Simulation summary

wurtzite AlN, As-for-N substitution, defect charge +1, spin magnetic moment 1 μB
functional: r2SCAN
off-centre shift of arsenic relative to the lattice site: 0.09 Å